Relaxed structures from a DFT study of the reaction OH* → O* + H* (decomposition of an adsorbed fragment; the group's H moves to a surface Si atom that is two bonds from its site, and its O atom bonds to a surface Ge atom that is bonded to its site) at the two atoms of one dimer (Si-OH and Si-H) on otherwise clean Si0.5Ge0.5(001)-2×1, strained to the lattice of Si (−2.0%)

They can include metastable forms and reference structures, such as a clean host or a free molecule. Learned potentials proposed many of the starting structures, and made any amorphous part.

A slab (Ge55H34OSi57), relaxed in r2SCAN+rVV10 with the first 64 atoms held:
147
Lattice="15.3748 0 0 0 15.3748 0 0 0 25" pbc="T T F"
H 1.922 0.803 6.033
H 5.766 0.766 6
H 9.609 0.803 6.033
H 13.453 0.766 6
H 1.922 3.04 6.033
H 9.609 3.04 6.033
H 5.766 3.078 6
H 13.453 3.078 6
H 1.922 4.647 6.033
H 5.766 4.647 6.033
H 9.609 4.61 6
H 13.453 4.61 6
H 1.922 6.884 6.033
H 5.766 6.884 6.033
H 9.609 6.921 6
H 13.453 6.921 6
H 1.922 8.453 6
H 5.766 8.453 6
H 9.609 8.453 6
H 13.453 8.491 6.033
H 13.453 10.728 6.033
H 1.922 10.765 6
H 5.766 10.765 6
H 9.609 10.765 6
H 1.922 12.335 6.033
H 5.766 12.335 6.033
H 9.609 12.297 6
H 13.453 12.335 6.033
H 1.922 14.571 6.033
H 5.766 14.571 6.033
H 9.609 14.609 6
H 13.453 14.571 6.033
Si 1.922 1.922 7.018
Ge 5.766 1.922 7.018
Si 9.609 1.922 7.018
Ge 13.453 1.922 7.018
Si 1.922 5.766 7.018
Si 5.766 5.766 7.018
Ge 9.609 5.766 7.018
Ge 13.453 5.766 7.018
Ge 1.922 9.609 7.018
Ge 5.766 9.609 7.018
Ge 9.609 9.609 7.018
Si 13.453 9.609 7.018
Si 1.922 13.453 7.018
Si 5.766 13.453 7.018
Ge 9.609 13.453 7.018
Si 13.453 13.453 7.018
Si 0 1.922 8.424
Ge 3.844 1.922 8.424
Si 7.687 1.922 8.424
Ge 11.531 1.922 8.424
Ge 0 5.766 8.424
Si 3.844 5.766 8.424
Ge 7.687 5.766 8.424
Ge 11.531 5.766 8.424
Ge 0 9.609 8.424
Si 3.844 9.609 8.424
Si 7.687 9.609 8.424
Si 11.531 9.609 8.424
Ge 0 13.453 8.424
Ge 3.844 13.453 8.424
Si 7.687 13.453 8.424
Si 11.531 13.453 8.424
Si 7.694 0.002 9.777
Si 15.345 0.028 9.807
Ge 7.631 3.818 9.843
Si 11.56 3.841 9.829
Ge 15.292 3.813 9.839
Si 3.854 3.87 9.788
Si 0.018 7.688 9.819
Ge 3.887 7.69 9.816
Ge 7.7 7.712 9.844
Ge 11.583 7.717 9.845
Ge 3.843 11.502 9.838
Si 7.671 11.529 9.789
Si 11.523 11.53 9.777
Si 15.338 11.533 9.82
Ge 3.874 0 9.867
Ge 11.58 15.344 9.864
Si 1.887 0.033 11.122
Ge 1.925 3.814 11.143
Si 1.931 7.723 11.126
Si 1.869 11.513 11.133
Si 9.598 11.523 11.107
Si 9.585 15.36 11.139
Ge 9.621 3.801 11.176
Si 9.646 7.711 11.172
Si 13.511 -0.001 11.306
Si 13.398 3.814 11.3
Ge 5.69 3.852 11.324
Ge 13.532 7.707 11.318
Ge 5.786 11.521 11.309
Ge 13.419 11.546 11.268
Ge 5.837 15.372 11.311
Ge 5.792 7.7 11.352
Si 1.925 1.887 12.512
Si 9.59 1.857 12.528
Ge 1.924 5.8 12.513
Ge 9.605 5.784 12.546
Si 1.907 9.618 12.476
Si 9.574 9.624 12.474
Si 9.575 13.44 12.455
Ge 1.898 13.471 12.478
Si 13.43 1.913 12.69
Si 13.508 9.638 12.733
Si 13.479 13.47 12.718
Ge 5.713 1.917 12.805
Ge 13.52 5.728 12.766
Ge 5.801 5.767 12.833
Ge 5.782 9.624 12.847
Ge 5.775 13.448 12.811
Ge 0.042 2.045 14.027
Si 3.687 9.51 14.04
Ge 11.47 9.568 13.988
Si 0.108 9.711 14.018
Si 0.049 13.284 14.043
Ge 11.446 13.625 14
Si 3.679 1.777 14.072
Ge 11.455 1.829 14.052
Ge 7.767 2.007 14.136
Si 0.126 5.641 14.122
Ge 11.51 5.808 14.14
Si 7.857 9.692 14.075
Si 7.829 13.325 14.058
Si 3.723 13.613 14.076
Ge 7.823 5.727 14.196
Ge 3.764 5.936 14.165
Si 0.967 7.695 14.809
Ge 2.817 11.564 14.843
Si 8.696 15.334 14.833
Ge 2.821 3.839 14.909
Si 10.513 3.823 14.88
Ge 10.491 11.587 14.875
Ge 0.909 15.324 14.9
Si 10.792 7.732 15.335
Si 8.396 7.764 15.326
Si 0.518 11.5 15.533
Si 0.521 3.838 15.607
Si 3.171 7.792 15.596
Si 8.21 11.526 15.567
Ge 3.287 0 15.718
Ge 10.975 0.006 15.713
Ge 8.274 3.829 15.793
H 11.381 7.806 16.702
O 7.924 7.817 16.912
H 6.988 7.931 17.098

A slab (Ge55H34OSi57), relaxed in r2SCAN+rVV10 with the first 64 atoms held:
147
Lattice="15.3748 0 0 0 15.3748 0 0 0 25" pbc="T T F"
H 1.922 0.803 6.033
H 5.766 0.766 6
H 9.609 0.803 6.033
H 13.453 0.766 6
H 1.922 3.04 6.033
H 9.609 3.04 6.033
H 5.766 3.078 6
H 13.453 3.078 6
H 1.922 4.647 6.033
H 5.766 4.647 6.033
H 9.609 4.61 6
H 13.453 4.61 6
H 1.922 6.884 6.033
H 5.766 6.884 6.033
H 9.609 6.921 6
H 13.453 6.921 6
H 1.922 8.453 6
H 5.766 8.453 6
H 9.609 8.453 6
H 13.453 8.491 6.033
H 13.453 10.728 6.033
H 1.922 10.765 6
H 5.766 10.765 6
H 9.609 10.765 6
H 1.922 12.335 6.033
H 5.766 12.335 6.033
H 9.609 12.297 6
H 13.453 12.335 6.033
H 1.922 14.571 6.033
H 5.766 14.571 6.033
H 9.609 14.609 6
H 13.453 14.571 6.033
Si 1.922 1.922 7.018
Ge 5.766 1.922 7.018
Si 9.609 1.922 7.018
Ge 13.453 1.922 7.018
Si 1.922 5.766 7.018
Si 5.766 5.766 7.018
Ge 9.609 5.766 7.018
Ge 13.453 5.766 7.018
Ge 1.922 9.609 7.018
Ge 5.766 9.609 7.018
Ge 9.609 9.609 7.018
Si 13.453 9.609 7.018
Si 1.922 13.453 7.018
Si 5.766 13.453 7.018
Ge 9.609 13.453 7.018
Si 13.453 13.453 7.018
Si 0 1.922 8.424
Ge 3.844 1.922 8.424
Si 7.687 1.922 8.424
Ge 11.531 1.922 8.424
Ge 0 5.766 8.424
Si 3.844 5.766 8.424
Ge 7.687 5.766 8.424
Ge 11.531 5.766 8.424
Ge 0 9.609 8.424
Si 3.844 9.609 8.424
Si 7.687 9.609 8.424
Si 11.531 9.609 8.424
Ge 0 13.453 8.424
Ge 3.844 13.453 8.424
Si 7.687 13.453 8.424
Si 11.531 13.453 8.424
Si 7.666 0 9.79
Si 15.318 0.029 9.814
Ge 7.678 3.816 9.835
Si 11.6 3.846 9.833
Ge 15.33 3.815 9.844
Si 3.894 3.867 9.787
Ge 3.826 7.688 9.818
Ge 7.658 7.714 9.842
Ge 11.545 7.718 9.841
Si 15.343 7.686 9.824
Ge 3.879 11.504 9.833
Si 7.703 11.527 9.772
Si 11.559 11.531 9.78
Si 15.366 11.533 9.815
Ge 11.545 15.342 9.863
Ge 3.833 15.373 9.873
Si 1.848 0.029 11.147
Ge 1.979 3.813 11.143
Si 1.868 7.716 11.142
Si 1.907 11.513 11.116
Si 9.624 11.519 11.092
Ge 9.663 3.813 11.178
Si 9.597 7.725 11.163
Si 9.554 15.348 11.156
Si 13.467 0.007 11.301
Ge 5.749 3.838 11.311
Si 13.443 3.831 11.311
Ge 5.733 7.697 11.336
Ge 13.477 7.711 11.324
Ge 5.839 11.528 11.289
Ge 13.47 11.543 11.274
Ge 5.788 15.366 11.318
Si 1.923 1.896 12.524
Si 9.599 1.865 12.524
Ge 1.919 5.787 12.535
Ge 9.664 5.805 12.534
Si 1.906 9.63 12.466
Si 9.649 9.633 12.468
Ge 1.907 13.447 12.492
Si 9.592 13.411 12.463
Si 13.442 1.921 12.687
Si 13.483 9.64 12.745
Si 13.498 13.482 12.705
Ge 5.722 1.918 12.814
Ge 13.481 5.741 12.789
Ge 5.758 5.762 12.806
Ge 5.755 9.627 12.809
Ge 5.795 13.434 12.814
Ge 0.042 1.867 14.042
Si 0.101 9.546 13.998
Si 7.842 9.62 14.008
Si 3.677 9.708 14.031
Ge 11.462 9.677 14.03
Ge 11.473 13.323 13.985
Ge 7.789 1.774 14.122
Si 3.689 1.997 14.082
Ge 11.474 2.058 14.062
Si 0.094 5.909 14.118
Ge 7.793 5.863 14.143
Si 3.745 13.277 14.077
Si 7.841 13.547 14.079
Si 0.049 13.569 14.07
Ge 3.764 5.633 14.215
Ge 11.463 5.721 14.163
Si 2.803 7.697 14.807
Si 0.948 11.562 14.779
Si 8.788 11.577 14.819
Si 0.953 3.891 14.851
Ge 2.854 15.311 14.882
Ge 10.554 15.361 14.874
Ge 8.782 3.817 14.975
Si 10.919 7.739 15.3
Si 8.533 7.802 15.347
Si 0.579 7.765 15.513
Si 11.074 3.845 15.648
Si 8.268 15.302 15.62
Ge 3.221 11.488 15.661
Ge 11.058 11.525 15.681
Ge 0.474 15.371 15.69
Ge 3.213 3.742 15.752
H 11.429 7.817 16.699
O 8.025 7.864 16.918
H 7.081 7.91 17.09

A slab (Ge55H34OSi57), relaxed in r2SCAN+rVV10 with the first 64 atoms held:
147
Lattice="15.3748 0 0 0 15.3748 0 0 0 25" pbc="T T F"
H 1.922 0.803 6.033
H 5.766 0.766 6
H 9.609 0.803 6.033
H 13.453 0.766 6
H 1.922 3.04 6.033
H 9.609 3.04 6.033
H 5.766 3.078 6
H 13.453 3.078 6
H 1.922 4.647 6.033
H 5.766 4.647 6.033
H 9.609 4.61 6
H 13.453 4.61 6
H 1.922 6.884 6.033
H 5.766 6.884 6.033
H 9.609 6.921 6
H 13.453 6.921 6
H 1.922 8.453 6
H 5.766 8.453 6
H 9.609 8.453 6
H 13.453 8.491 6.033
H 13.453 10.728 6.033
H 1.922 10.765 6
H 5.766 10.765 6
H 9.609 10.765 6
H 1.922 12.335 6.033
H 5.766 12.335 6.033
H 9.609 12.297 6
H 13.453 12.335 6.033
H 1.922 14.571 6.033
H 5.766 14.571 6.033
H 9.609 14.609 6
H 13.453 14.571 6.033
Si 1.922 1.922 7.018
Ge 5.766 1.922 7.018
Si 9.609 1.922 7.018
Ge 13.453 1.922 7.018
Si 1.922 5.766 7.018
Si 5.766 5.766 7.018
Ge 9.609 5.766 7.018
Ge 13.453 5.766 7.018
Ge 1.922 9.609 7.018
Ge 5.766 9.609 7.018
Ge 9.609 9.609 7.018
Si 13.453 9.609 7.018
Si 1.922 13.453 7.018
Si 5.766 13.453 7.018
Ge 9.609 13.453 7.018
Si 13.453 13.453 7.018
Si 0 1.922 8.424
Ge 3.844 1.922 8.424
Si 7.687 1.922 8.424
Ge 11.531 1.922 8.424
Ge 0 5.766 8.424
Si 3.844 5.766 8.424
Ge 7.687 5.766 8.424
Ge 11.531 5.766 8.424
Ge 0 9.609 8.424
Si 3.844 9.609 8.424
Si 7.687 9.609 8.424
Si 11.531 9.609 8.424
Ge 0 13.453 8.424
Ge 3.844 13.453 8.424
Si 7.687 13.453 8.424
Si 11.531 13.453 8.424
Si 7.684 0.001 9.782
Si 15.333 0.029 9.812
Ge 7.655 3.816 9.844
Si 11.582 3.844 9.829
Ge 15.301 3.813 9.837
Si 3.862 3.869 9.793
Ge 3.862 7.69 9.805
Ge 7.687 7.716 9.834
Si 15.37 7.687 9.825
Ge 3.851 11.504 9.842
Si 7.683 11.528 9.783
Si 11.541 11.529 9.774
Si 15.349 11.531 9.815
Ge 3.861 0.001 9.863
Ge 11.573 7.717 9.851
Ge 11.562 15.34 9.872
Si 1.878 0.035 11.122
Ge 1.931 3.818 11.146
Si 1.914 7.724 11.122
Si 1.875 11.514 11.134
Si 9.611 11.518 11.094
Ge 9.649 3.812 11.178
Si 9.619 7.723 11.164
Si 9.565 15.347 11.158
Ge 5.817 -0.001 11.307
Ge 5.714 3.841 11.323
Si 13.418 3.824 11.307
Ge 5.77 7.703 11.322
Ge 13.515 7.702 11.342
Ge 5.806 11.535 11.306
Ge 13.443 11.531 11.264
Si 13.493 15.371 11.315
Si 1.927 1.889 12.512
Si 9.596 1.865 12.526
Ge 1.921 5.807 12.514
Ge 9.673 5.803 12.535
Si 1.908 9.616 12.473
Si 9.652 9.632 12.469
Si 9.585 13.409 12.465
Ge 1.903 13.474 12.479
Si 13.438 1.914 12.693
Si 13.49 13.459 12.708
Ge 5.716 1.917 12.817
Ge 13.494 5.723 12.8
Ge 5.769 5.777 12.803
Ge 5.758 9.623 12.815
Si 13.487 9.638 12.753
Ge 5.783 13.454 12.819
Ge 0.049 2.046 14.031
Si 3.683 9.504 14.042
Si 7.845 9.616 14.008
Si 0.107 9.705 14.009
Ge 11.462 9.678 14.034
Si 0.053 13.279 14.041
Ge 11.466 13.312 13.988
Si 3.68 1.769 14.073
Ge 7.785 1.772 14.123
Ge 11.47 2.057 14.066
Si 0.121 5.641 14.123
Ge 7.8 5.868 14.141
Si 3.728 13.618 14.078
Si 7.832 13.552 14.081
Ge 11.469 5.713 14.168
Ge 3.756 5.941 14.167
Si 0.965 7.692 14.814
Ge 2.824 11.566 14.839
Si 8.774 11.579 14.822
Ge 2.828 3.833 14.908
Ge 0.909 15.32 14.901
Ge 10.556 15.356 14.874
Ge 8.772 3.817 14.978
Si 10.925 7.736 15.302
Si 8.538 7.801 15.35
Si 0.527 11.492 15.523
Si 0.534 3.839 15.605
Si 3.175 7.793 15.606
Si 8.271 15.302 15.621
Ge 3.288 -0.001 15.723
Si 11.065 3.842 15.653
Ge 11.044 11.523 15.687
H 11.44 7.814 16.7
O 8.013 7.86 16.916
H 7.065 7.884 17.074

A slab (Ge55H34OSi57), relaxed in r2SCAN+rVV10 with the first 64 atoms held:
147
Lattice="15.3748 0 0 0 15.3748 0 0 0 25" pbc="T T F"
H 1.922 0.803 6.033
H 5.766 0.766 6
H 9.609 0.803 6.033
H 13.453 0.766 6
H 1.922 3.04 6.033
H 9.609 3.04 6.033
H 5.766 3.078 6
H 13.453 3.078 6
H 1.922 4.647 6.033
H 5.766 4.647 6.033
H 9.609 4.61 6
H 13.453 4.61 6
H 1.922 6.884 6.033
H 5.766 6.884 6.033
H 9.609 6.921 6
H 13.453 6.921 6
H 1.922 8.453 6
H 5.766 8.453 6
H 9.609 8.453 6
H 13.453 8.491 6.033
H 13.453 10.728 6.033
H 1.922 10.765 6
H 5.766 10.765 6
H 9.609 10.765 6
H 1.922 12.335 6.033
H 5.766 12.335 6.033
H 9.609 12.297 6
H 13.453 12.335 6.033
H 1.922 14.571 6.033
H 5.766 14.571 6.033
H 9.609 14.609 6
H 13.453 14.571 6.033
Si 1.922 1.922 7.018
Ge 5.766 1.922 7.018
Si 9.609 1.922 7.018
Ge 13.453 1.922 7.018
Si 1.922 5.766 7.018
Si 5.766 5.766 7.018
Ge 9.609 5.766 7.018
Ge 13.453 5.766 7.018
Ge 1.922 9.609 7.018
Ge 5.766 9.609 7.018
Ge 9.609 9.609 7.018
Si 13.453 9.609 7.018
Si 1.922 13.453 7.018
Si 5.766 13.453 7.018
Ge 9.609 13.453 7.018
Si 13.453 13.453 7.018
Si 0 1.922 8.424
Ge 3.844 1.922 8.424
Si 7.687 1.922 8.424
Ge 11.531 1.922 8.424
Ge 0 5.766 8.424
Si 3.844 5.766 8.424
Ge 7.687 5.766 8.424
Ge 11.531 5.766 8.424
Ge 0 9.609 8.424
Si 3.844 9.609 8.424
Si 7.687 9.609 8.424
Si 11.531 9.609 8.424
Ge 0 13.453 8.424
Ge 3.844 13.453 8.424
Si 7.687 13.453 8.424
Si 11.531 13.453 8.424
Si 7.674 0.002 9.782
Si 15.322 0.027 9.81
Ge 7.658 3.817 9.836
Si 11.581 3.843 9.836
Ge 15.325 3.815 9.845
Si 3.888 3.869 9.786
Ge 3.845 7.686 9.824
Ge 11.555 7.72 9.839
Si 15.358 7.688 9.819
Ge 3.865 11.503 9.828
Si 7.7 11.527 9.772
Si 11.554 11.532 9.783
Si 15.353 11.535 9.82
Ge 3.833 -0.001 9.874
Ge 7.673 7.711 9.851
Ge 11.558 15.343 9.858
Si 1.849 0.026 11.149
Ge 1.975 3.815 11.143
Si 1.88 7.715 11.14
Si 1.898 11.51 11.117
Si 9.619 11.521 11.098
Si 9.565 15.355 11.141
Ge 9.638 3.8 11.182
Si 9.62 7.715 11.174
Ge 5.8 0.003 11.308
Si 13.478 0.001 11.301
Si 13.429 3.822 11.303
Ge 5.732 3.851 11.321
Ge 13.491 7.726 11.311
Ge 5.825 11.513 11.273
Ge 13.456 11.557 11.289
Ge 5.751 7.684 11.356
Si 9.644 13.43 12.447
Si 1.925 1.895 12.522
Si 9.6 1.853 12.535
Ge 1.928 5.789 12.537
Ge 9.601 5.787 12.546
Si 1.909 9.627 12.463
Si 9.649 9.631 12.477
Ge 1.899 13.443 12.495
Si 13.439 1.92 12.681
Si 13.487 9.644 12.747
Si 13.465 13.492 12.733
Ge 5.726 1.917 12.81
Ge 13.514 5.746 12.752
Ge 5.789 5.758 12.847
Ge 5.756 9.629 12.813
Ge 5.758 13.431 12.773
Ge 0.04 1.871 14.034
Si 0.106 9.553 13.995
Si 7.839 9.604 14.022
Si 3.676 9.7 14.031
Ge 11.465 9.687 14.038
Si 7.813 13.441 14.014
Ge 11.432 13.489 14.033
Ge 11.473 1.822 14.053
Si 3.692 1.996 14.079
Ge 11.512 5.819 14.128
Si 0.101 5.923 14.119
Si 3.736 13.271 14.081
Si 0.035 13.578 14.072
Ge 7.778 2.014 14.152
Ge 3.772 5.631 14.221
Ge 7.825 5.721 14.202
Si 8.791 0.001 14.841
Si 0.951 3.897 14.842
Si 2.806 7.69 14.816
Si 8.863 11.54 14.812
Si 0.946 11.576 14.777
Si 10.538 3.823 14.875
Ge 2.858 15.311 14.882
Si 8.453 7.734 15.328
Si 10.851 7.768 15.303
Si 0.577 7.777 15.519
Ge 11.111 11.582 15.646
Ge 0.478 0.004 15.687
Ge 3.207 3.741 15.749
Ge 3.219 11.48 15.662
Ge 11.055 15.333 15.689
Ge 8.296 3.835 15.798
H 11.391 7.8 16.696
O 7.805 7.737 16.852
H 8.211 8.307 17.51

A slab (Ge55H34OSi57), relaxed in r2SCAN+rVV10 with the first 64 atoms held:
147
Lattice="15.3748 0 0 0 15.3748 0 0 0 25" pbc="T T F"
H 1.922 0.803 6.033
H 5.766 0.766 6
H 9.609 0.803 6.033
H 13.453 0.766 6
H 1.922 3.04 6.033
H 9.609 3.04 6.033
H 5.766 3.078 6
H 13.453 3.078 6
H 1.922 4.647 6.033
H 5.766 4.647 6.033
H 9.609 4.61 6
H 13.453 4.61 6
H 1.922 6.884 6.033
H 5.766 6.884 6.033
H 9.609 6.921 6
H 13.453 6.921 6
H 1.922 8.453 6
H 5.766 8.453 6
H 9.609 8.453 6
H 13.453 8.491 6.033
H 13.453 10.728 6.033
H 1.922 10.765 6
H 5.766 10.765 6
H 9.609 10.765 6
H 1.922 12.335 6.033
H 5.766 12.335 6.033
H 9.609 12.297 6
H 13.453 12.335 6.033
H 1.922 14.571 6.033
H 5.766 14.571 6.033
H 9.609 14.609 6
H 13.453 14.571 6.033
Si 1.922 1.922 7.018
Ge 5.766 1.922 7.018
Si 9.609 1.922 7.018
Ge 13.453 1.922 7.018
Si 1.922 5.766 7.018
Si 5.766 5.766 7.018
Ge 9.609 5.766 7.018
Ge 13.453 5.766 7.018
Ge 1.922 9.609 7.018
Ge 5.766 9.609 7.018
Ge 9.609 9.609 7.018
Si 13.453 9.609 7.018
Si 1.922 13.453 7.018
Si 5.766 13.453 7.018
Ge 9.609 13.453 7.018
Si 13.453 13.453 7.018
Si 0 1.922 8.424
Ge 3.844 1.922 8.424
Si 7.687 1.922 8.424
Ge 11.531 1.922 8.424
Ge 0 5.766 8.424
Si 3.844 5.766 8.424
Ge 7.687 5.766 8.424
Ge 11.531 5.766 8.424
Ge 0 9.609 8.424
Si 3.844 9.609 8.424
Si 7.687 9.609 8.424
Si 11.531 9.609 8.424
Ge 0 13.453 8.424
Ge 3.844 13.453 8.424
Si 7.687 13.453 8.424
Si 11.531 13.453 8.424
Si 7.677 0 9.786
Si 15.33 0.028 9.808
Ge 7.652 3.818 9.834
Si 11.577 3.843 9.836
Ge 15.321 3.816 9.848
Si 3.882 3.869 9.783
Ge 3.852 7.687 9.826
Ge 11.557 7.717 9.834
Si 15.365 7.686 9.815
Ge 3.868 11.503 9.829
Si 7.691 11.529 9.777
Si 11.544 11.533 9.782
Si 15.357 11.536 9.821
Ge 7.672 7.71 9.852
Ge 11.563 15.345 9.856
Ge 3.845 15.372 9.878
Si 1.856 0.028 11.146
Ge 1.971 3.816 11.145
Si 1.885 7.716 11.138
Si 1.901 11.512 11.12
Si 9.614 11.526 11.101
Si 9.575 15.357 11.141
Ge 9.632 3.804 11.178
Si 9.626 7.711 11.167
Si 13.485 0.011 11.293
Ge 5.723 3.849 11.313
Si 13.422 3.823 11.306
Ge 13.496 7.714 11.3
Ge 5.817 11.513 11.288
Ge 13.447 11.557 11.279
Ge 5.809 15.363 11.322
Ge 5.754 7.691 11.365
Si 1.92 1.896 12.521
Si 9.591 1.857 12.527
Ge 1.922 5.792 12.536
Ge 9.588 5.787 12.548
Si 1.908 9.626 12.464
Si 9.578 9.627 12.461
Ge 1.902 13.448 12.496
Si 9.577 13.436 12.458
Si 13.435 1.922 12.685
Si 13.508 9.638 12.723
Si 13.487 13.494 12.714
Ge 5.717 1.918 12.801
Ge 13.505 5.747 12.761
Ge 5.781 5.751 12.841
Ge 5.773 9.628 12.835
Ge 5.784 13.424 12.807
Ge 11.459 1.833 14.045
Ge 0.037 1.87 14.034
Si 0.108 9.546 13.999
Ge 11.473 9.559 13.975
Si 3.679 9.696 14.026
Si 7.853 9.698 14.045
Ge 11.454 13.636 13.999
Si 3.687 1.993 14.076
Ge 7.767 2.008 14.136
Ge 11.496 5.821 14.135
Si 0.098 5.92 14.121
Si 3.742 13.265 14.081
Si 7.831 13.316 14.062
Si 0.041 13.58 14.075
Ge 3.766 5.628 14.22
Ge 7.81 5.718 14.203
Si 0.948 3.894 14.845
Si 2.803 7.689 14.814
Si 0.941 11.571 14.777
Si 8.69 15.334 14.832
Si 10.519 3.826 14.878
Ge 10.518 11.587 14.861
Ge 2.86 15.304 14.881
Si 10.762 7.739 15.327
Si 8.352 7.77 15.3
Si 0.574 7.771 15.526
Si 8.235 11.513 15.554
Ge 0.478 0.006 15.69
Ge 10.972 0.013 15.707
Ge 3.203 3.738 15.748
Ge 3.211 11.475 15.658
Ge 8.277 3.825 15.798
H 11.354 7.817 16.693
O 7.701 7.793 16.823
H 7.652 8.653 17.252

A slab (Ge55H36OSi57), relaxed in r2SCAN+rVV10 with the first 64 atoms held:
149
Lattice="15.3748 0 0 0 15.3748 0 0 0 25" pbc="T T F"
H 1.922 0.803 6.033
H 5.766 0.766 6
H 9.609 0.803 6.033
H 13.453 0.766 6
H 1.922 3.04 6.033
H 9.609 3.04 6.033
H 5.766 3.078 6
H 13.453 3.078 6
H 1.922 4.647 6.033
H 5.766 4.647 6.033
H 9.609 4.61 6
H 13.453 4.61 6
H 1.922 6.884 6.033
H 5.766 6.884 6.033
H 9.609 6.921 6
H 13.453 6.921 6
H 1.922 8.453 6
H 5.766 8.453 6
H 9.609 8.453 6
H 13.453 8.491 6.033
H 13.453 10.728 6.033
H 1.922 10.765 6
H 5.766 10.765 6
H 9.609 10.765 6
H 1.922 12.335 6.033
H 5.766 12.335 6.033
H 9.609 12.297 6
H 13.453 12.335 6.033
H 1.922 14.571 6.033
H 5.766 14.571 6.033
H 9.609 14.609 6
H 13.453 14.571 6.033
Si 1.922 1.922 7.018
Ge 5.766 1.922 7.018
Si 9.609 1.922 7.018
Ge 13.453 1.922 7.018
Si 1.922 5.766 7.018
Si 5.766 5.766 7.018
Ge 9.609 5.766 7.018
Ge 13.453 5.766 7.018
Ge 1.922 9.609 7.018
Ge 5.766 9.609 7.018
Ge 9.609 9.609 7.018
Si 13.453 9.609 7.018
Si 1.922 13.453 7.018
Si 5.766 13.453 7.018
Ge 9.609 13.453 7.018
Si 13.453 13.453 7.018
Si 0 1.922 8.424
Ge 3.844 1.922 8.424
Si 7.687 1.922 8.424
Ge 11.531 1.922 8.424
Ge 0 5.766 8.424
Si 3.844 5.766 8.424
Ge 7.687 5.766 8.424
Ge 11.531 5.766 8.424
Ge 0 9.609 8.424
Si 3.844 9.609 8.424
Si 7.687 9.609 8.424
Si 11.531 9.609 8.424
Ge 0 13.453 8.424
Ge 3.844 13.453 8.424
Si 7.687 13.453 8.424
Si 11.531 13.453 8.424
Si 7.678 0.001 9.782
Si 15.332 0.028 9.805
Ge 7.656 3.819 9.837
Si 11.566 3.85 9.84
Ge 15.311 3.817 9.848
Si 3.866 3.863 9.774
Ge 3.852 7.685 9.833
Ge 11.544 7.717 9.847
Si 15.358 7.685 9.819
Ge 3.878 11.5 9.832
Si 7.7 11.527 9.775
Si 11.561 11.535 9.776
Si 15.364 11.536 9.819
Ge 11.567 15.345 9.85
Ge 7.675 7.71 9.858
Ge 3.836 15.372 9.87
Si 1.854 0.026 11.147
Ge 1.96 3.817 11.144
Si 1.88 7.716 11.14
Si 1.909 11.51 11.118
Si 9.63 11.534 11.084
Si 9.579 15.367 11.13
Ge 9.627 3.849 11.203
Si 9.614 7.741 11.198
Si 13.489 0.012 11.285
Ge 5.707 3.813 11.289
Si 13.412 3.835 11.309
Ge 13.488 7.718 11.309
Ge 5.832 11.488 11.291
Ge 13.462 11.564 11.278
Ge 5.799 15.354 11.3
Ge 5.76 7.669 11.376
Si 9.63 13.444 12.428
Si 1.923 1.895 12.518
Si 9.607 1.873 12.508
Ge 1.896 5.791 12.539
Si 1.921 9.626 12.465
Si 9.632 9.666 12.477
Ge 1.908 13.444 12.497
Ge 9.549 5.834 12.61
Si 13.443 1.925 12.671
Si 13.515 9.647 12.723
Si 13.491 13.505 12.711
Ge 5.714 1.892 12.793
Ge 5.728 5.696 12.818
Ge 13.471 5.752 12.779
Ge 5.77 13.42 12.778
Ge 5.785 9.603 12.853
Ge 11.475 1.837 14.032
Ge 0.039 1.874 14.027
Si 0.116 9.555 13.993
Ge 11.491 9.635 13.982
Si 3.685 9.687 14.036
Si 7.891 9.689 14.031
Si 7.843 13.403 13.977
Ge 11.451 13.587 13.974
Ge 7.787 1.937 14.095
Si 3.687 1.986 14.074
Si 0.074 5.926 14.128
Si 3.748 13.261 14.083
Si 0.044 13.584 14.072
Ge 7.723 5.444 14.207
Ge 3.738 5.616 14.223
Ge 11.46 5.84 14.173
Si 0.94 3.901 14.842
Si 2.795 7.683 14.819
Si 0.949 11.578 14.776
Si 8.783 15.327 14.815
Si 10.516 3.806 14.878
Ge 2.859 15.299 14.879
Si 8.479 11.581 15.257
Ge 10.907 11.609 15.262
Si 10.887 7.813 15.381
O 7.618 6.745 15.47
Si 0.567 7.779 15.524
Si 8.517 8.09 15.625
Ge 0.479 0.01 15.686
Ge 3.219 11.471 15.662
Ge 11.046 15.368 15.686
Ge 3.193 3.727 15.753
Ge 8.287 3.657 15.82
H 7.887 11.599 16.625
H 11.621 7.869 16.68
H 11.483 11.61 16.686
H 8.286 8.656 16.985
